First-principles data

The reaction [C4H6O2]H* + RuO4 → [C4H6O2]ORuO2(OH)* at a full inhibitor layer of butanoic acid (bound by nPrCOOH + OH* → C4H7O2* + H2O; 3.4 per nm²), less one molecule per cell, on amorphous SiO2 with 4.1 OH per nm² (1.45 nm² cell, gas at 10 Pa) was studied in transition-state theory on rev-vdW-DF2//r²SCAN+rVV10 (remark: not checked against measurements; one patch of a glass that a learned potential made; the slab has a lower form; with estimated vibrations), where its log10 of the net rate per site in s⁻¹ at 150 °C, ignoring competing reactions equals -7.1, its log10 of the net rate per site in s⁻¹ at 250 °C, ignoring competing reactions equals -6.6 and its log10 of the net rate per site in s⁻¹ at 350 °C, ignoring competing reactions equals -7.4. The reaction RuO4 → RuO4* (in which the surface's Si-N bond parts) at a full inhibitor layer of butyltrihydroxysilane (bound by Si(nBu)(OH)3 + NH2* → SiC4H11O3* + NH3; 3.4 per nm²) on amorphous Si3N4 with surface densities of 4.3 NH2 and 4.3 NH per nm² (1.16 nm² cell, gas at 10 Pa) was studied in transition-state theory on r²SCAN+rVV10 (remark: not checked against measurements; a structure isn't fully relaxed; from a constrained structure, not a true saddle; its edge-sharing tetrahedra may be unusually reactive; its electronic state is in doubt; one patch of a glass that a learned potential made; the final products' energy is unknown; the slab has a lower form; with estimated vibrations), where its log10 of the net rate per site in s⁻¹ at 150 °C, ignoring competing reactions equals -29.9, its log10 of the net rate per site in s⁻¹ at 250 °C, ignoring competing reactions equals -23.9 and its log10 of the net rate per site in s⁻¹ at 350 °C, ignoring competing reactions equals -19.8. The reaction imidazole → N2C3H3* + H* (by N-H scission) on amorphous Al2O3 surface bearing 7.2 OH groups per nm² (1.11 nm² cell, gas at 10 Pa) was studied in transition-state theory on r²SCAN+rVV10 (remark: this method missed its lab check on sticking probabilities; one patch of a glass that a learned potential made; the product can fall back, so it assumes a further step that takes 1 s; the product is barely a minimum; the slab has a lower form; with estimated vibrations), where its log10 of the net rate per site in s⁻¹ at 150 °C, ignoring competing reactions equals -21.0, its log10 of the net rate per site in s⁻¹ at 250 °C, ignoring competing reactions equals -17.3, its log10 of the net rate per site in s⁻¹ at 350 °C, ignoring competing reactions equals -16.1 and its log10 of the net rate per site in s⁻¹ at 450 °C, ignoring competing reactions equals -15.8. The reaction C2F3O2* + H* → CF3COOH at a full inhibitor layer of CF3COOH (bound by CF3COOH + OH* → C2O2F3* + H2O; 4.2 per nm²) on amorphous HfO2 surface bearing 6.7 OH groups per nm² (1.19 nm² cell) was studied in transition-state theory on rev-vdW-DF2//r²SCAN+rVV10 (remark: r2SCAN+rVV10 missed its lab check on layers' densities and losses; an upper limit; one patch of a glass that a learned potential made; the loss may only thin the layer), where its log10 of the net rate per site in s⁻¹ at 150 °C, ignoring competing reactions equals -4.8, its log10 of the net rate per site in s⁻¹ at 250 °C, ignoring competing reactions equals -1.5, its log10 of the net rate per site in s⁻¹ at 350 °C, ignoring competing reactions equals 0.8 and its log10 of the net rate per site in s⁻¹ at 450 °C, ignoring competing reactions equals 2.4. The reaction MoCl5 → MoCl4* + Cl* at a full inhibitor layer of tris(dimethylamino)(methyl)silane (bound by SiMe(NMe2)3 → SiC5H15N2* + C2H6N*; 1.3 per nm²) on bare (110) face of tungsten (1.48 nm² cell, gas at 10 Pa) was studied in transition-state theory on rev-vdW-DF2//r²SCAN+rVV10 (remark: not checked against measurements; the inhibitors move aside, over an unknown barrier; the product can fall back, so it assumes a further step that takes 1 s; with estimated vibrations), where its log10 of the net rate per site in s⁻¹ at 250 °C, ignoring competing reactions equals -1.2, its log10 of the net rate per site in s⁻¹ at 400 °C, ignoring competing reactions equals -0.7 and its log10 of the net rate per site in s⁻¹ at 550 °C, ignoring competing reactions equals -0.4. Within transition-state theory on r²SCAN+rVV10, the reaction HfCp(NMe2)3 → C11H22HfN3* + H* (by C-H scission; HfCp(NMe2)3 = (cyclopentadienyl)tris(dimethylamido)hafnium) at a full inhibitor layer of HCOOH (bound by HCOOH → CHO2* + ½ H2; 6.7 per nm²), less one molecule per cell, on bare Cu(111) (1.48 nm² cell, gas at 10 Pa) (remark: not checked against measurements; assumes that the H is carried off; with estimated vibrations) is found to have a log10 of the net rate per site in s⁻¹ at 150 °C, ignoring competing reactions of 4.1, a log10 of the net rate per site in s⁻¹ at 250 °C, ignoring competing reactions of 3.7 and a log10 of the net rate per site in s⁻¹ at 350 °C, ignoring competing reactions of 2.9. Within transition-state theory on HSE06-D3(BJ)//r²SCAN+rVV10, the reaction OH* + Hacac → acac* + H2O (Hacac = acetylacetone (enol)) on OH-terminated a-MoO3 (4.1 OH/nm²) as a model for molybdenum native oxide (1.46 nm² cell, gas at 10 Pa) (remark: r2SCAN+rVV10 missed its lab check on sticking probabilities; a structure isn't fully relaxed; an upper limit; one patch of a glass that a learned potential made) is found to have a log10 of the net rate per site in s⁻¹ at 150 °C, ignoring competing reactions of 4.0, a log10 of the net rate per site in s⁻¹ at 250 °C, ignoring competing reactions of 3.2, a log10 of the net rate per site in s⁻¹ at 350 °C, ignoring competing reactions of 2.5 and a log10 of the net rate per site in s⁻¹ at 450 °C, ignoring competing reactions of 2.0. Within transition-state theory on r²SCAN+rVV10, the reaction Hf(NMe2)4 → Hf(NMe2)3* + NMe2* (Hf(NMe2)4 = tetrakis(dimethylamido)hafnium) at a full inhibitor layer of chlorotrimethylsilane (bound by SiMe3Cl → SiC3H8Cl* + ½ H2; 1.9 per nm²) on bare (0001) face of ruthenium (1.57 nm² cell, gas at 10 Pa) (remark: not checked against measurements; an unconfirmed saddle; other bonds change too; the inhibitors move aside, over an unknown barrier; the product can fall back, so it assumes a further step that takes 1 s; with estimated vibrations) is found to have a log10 of the net rate per site in s⁻¹ at 150 °C, ignoring competing reactions of 4.1, a log10 of the net rate per site in s⁻¹ at 250 °C, ignoring competing reactions of 3.6 and a log10 of the net rate per site in s⁻¹ at 350 °C, ignoring competing reactions of -0.1. Within transition-state theory on r²SCAN+rVV10, the reaction Si-H* + RuCpEt(CO)2 → Si-Ru(C5H5)(CO)2* + C2H6 (RuCpEt(CO)2 = dicarbonyl(cyclopentadienyl)(ethyl)ruthenium) on H-terminated Si(100)-(2×1), one H per surface dimer atom (1.18 nm² cell, gas at 10 Pa) (remark: this method missed its lab check on sticking probabilities; a lower path may exist; with estimated vibrations) is found to have a log10 of the net rate per site in s⁻¹ at 150 °C, ignoring competing reactions of -18.8, a log10 of the net rate per site in s⁻¹ at 250 °C, ignoring competing reactions of -15.3, a log10 of the net rate per site in s⁻¹ at 350 °C, ignoring competing reactions of -12.8 and a log10 of the net rate per site in s⁻¹ at 450 °C, ignoring competing reactions of -11.0. The reaction SiMe3(NMe2) → SiMe3* + NMe2* (SiMe3(NMe2) = (dimethylamino)trimethylsilane) on amorphous TiO2 surface bearing 4.1 OH groups per nm² (1.46 nm² cell, gas at 10 Pa) was studied in transition-state theory on HSE06-D3(BJ)//r²SCAN+rVV10 (remark: r2SCAN+rVV10 missed its lab check on sticking probabilities; one patch of a glass that a learned potential made; the product can fall back, so it assumes a further step that takes 1 s; with estimated vibrations), where its log10 of the net rate per site in s⁻¹ at 150 °C, ignoring competing reactions equals -0.2, its log10 of the net rate per site in s⁻¹ at 250 °C, ignoring competing reactions equals -2.3, its log10 of the net rate per site in s⁻¹ at 350 °C, ignoring competing reactions equals -4.2 and its log10 of the net rate per site in s⁻¹ at 450 °C, ignoring competing reactions equals -5.7. Within transition-state theory on rev-vdW-DF2//r²SCAN+rVV10, the reaction Ru(EtCp)2 → C14H17Ru* + H* (by C-H scission; Ru(EtCp)2 = bis(ethylcyclopentadienyl)ruthenium) on bare Mo(110) (1.12 nm² cell, gas at 10 Pa) (remark: this method missed its lab check on sticking probabilities; crowded by its periodic images; the adsorbed molecule has a nearly broken bond) is found to have a log10 of the net rate per site in s⁻¹ at 150 °C, ignoring competing reactions of 4.2, a log10 of the net rate per site in s⁻¹ at 250 °C, ignoring competing reactions of 4.1, a log10 of the net rate per site in s⁻¹ at 350 °C, ignoring competing reactions of 4.1 and a log10 of the net rate per site in s⁻¹ at 450 °C, ignoring competing reactions of 4.1. The reaction [C5H7O2]* + HfCl4 → Cl* + [C5H7O2]HfCl3* at a full inhibitor layer of acetylacetone (enol) (bound by Hacac + OH* → C5H7O2* + H2O; 3.1 per nm²) on amorphous Ta2O5 surface bearing 4.7 OH groups per nm² (1.27 nm² cell, gas at 10 Pa) was studied in transition-state theory on HSE06-D3(BJ)//r²SCAN+rVV10 (remark: not checked against measurements; from a constrained structure, not a true saddle; in the adsorbed product the ligand only bridges to the surface; one patch of a glass that a learned potential made; the product can fall back, so it assumes a further step that takes 1 s; the slab has a lower form; the top may be a constrained point on the way into the layer; with estimated vibrations), where its log10 of the net rate per site in s⁻¹ at 150 °C, ignoring competing reactions equals -6.5, its log10 of the net rate per site in s⁻¹ at 250 °C, ignoring competing reactions equals -5.3 and its log10 of the net rate per site in s⁻¹ at 350 °C, ignoring competing reactions equals -4.4. The reaction [C5H7O2]* + MoO2Cl2 → Cl* + [C5H7O2]MoO2Cl* at a full inhibitor layer of acetylacetone (enol) (bound by Hacac + OH* → C5H7O2* + H2O; 3.0 per nm²), less one molecule per cell, on hydroxylated monoclinic ZrO2(-111), with 4.5 bridging OH per nm² (1.33 nm² cell, gas at 10 Pa) was studied in transition-state theory on HSE06-D3(BJ)//r²SCAN+rVV10 (remark: not checked against measurements; the product can fall back, so it assumes a further step that takes 1 s; the reference layer relaxed to a lower form; with estimated vibrations), where its log10 of the net rate per site in s⁻¹ at 250 °C, ignoring competing reactions equals -8.7, its log10 of the net rate per site in s⁻¹ at 400 °C, ignoring competing reactions equals -9.3 and its log10 of the net rate per site in s⁻¹ at 550 °C, ignoring competing reactions equals -10.3. The reaction SiPh(OMe)3 → C9H13O3Si* + H* (by C-H scission, with the H going to the surface's N; SiPh(OMe)3 = trimethoxy(phenyl)silane) on bare TiN(100) (1.16 nm² cell, gas at 10 Pa) was studied in transition-state theory on r²SCAN+rVV10 (remark: this method missed its lab check on sticking probabilities; crowded by its periodic images; the product can fall back, so it assumes a further step that takes 1 s; with estimated vibrations), where its log10 of the net rate per site in s⁻¹ at 150 °C, ignoring competing reactions equals -11.2, its log10 of the net rate per site in s⁻¹ at 250 °C, ignoring competing reactions equals -8.6, its log10 of the net rate per site in s⁻¹ at 350 °C, ignoring competing reactions equals -6.9 and its log10 of the net rate per site in s⁻¹ at 450 °C, ignoring competing reactions equals -7.3. The reaction [C4H9S]* + MoO2Cl2 → Cl* + [C4H9S]MoO2Cl at a full inhibitor layer of butanethiol (bound by BuSH + OH* → C4H9S* + H2O; 4.1 per nm²) on amorphous WO3 with 4.1 OH per nm² (a model of tungsten's native oxide) (1.46 nm² cell, gas at 10 Pa) was studied in transition-state theory on rev-vdW-DF2//r²SCAN+rVV10 (remark: not checked against measurements; from a constrained structure, not a true saddle; one patch of a glass that a learned potential made; the separated products may be too high; with estimated vibrations), where its log10 of the net rate per site in s⁻¹ at 250 °C, ignoring competing reactions equals -10.5, its log10 of the net rate per site in s⁻¹ at 400 °C, ignoring competing reactions equals -8.4 and its log10 of the net rate per site in s⁻¹ at 550 °C, ignoring competing reactions equals -6.9.